Calculated properties

According to HSE06, a magnesium-for-aluminum substitution neighboring a boron-for-aluminum substitution in AlN (in its lowest form at each charge) (remark: not checked against measurements) has a relaxation volume (charge state -1, electron reservoir at the VBM) of -5.3 Å3, a relaxation volume at charge -1, Fermi level at the bottom of the conduction band of -12.3 Å3, a formation energy shift per percent of tensile biaxial (001) strain, q = -1, at E$_F$ = E$_V$ of -19 meV/%, a strain sensitivity of the defect formation energy under [100] uniaxial tensile stress, signed minimum over orientations (q = -1, Fermi level at VBM) of -21 meV/% and a strain coefficient of the formation energy (tension positive) for uniaxial loading along [100] with free lateral relaxation, most positive over orientations, charge -1, Fermi level at E$_V$ of 4 meV/%.
According to r2SCAN, N trapped at a vacancy of Sc in Al3Sc in Pm-3m (N next to 4 Al and 1 Sc) (remark: rough, from a coarse k-mesh) has a trace of the relaxation volume tensor of -3.9 Å3.